First-principles data

At the r²SCAN level, Nb at the In position in InAlP2 (P-4m2) shows a distance from the Nb atom to its nearest neighbour, P (charge +2) of 2.43 Å, a displacement of the Nb atom from the lattice site (charge +2) of 0.03 Å, a distance from the Nb atom to its nearest neighbour, P (charge +1) of 2.46 Å, a displacement of the Nb atom from the lattice site (charge +1) of 0.02 Å, a distance from the Nb atom to its nearest neighbour, P (charge 0) of 2.48 Å and a displacement of the Nb atom from the lattice site (charge 0) of 0.01 Å.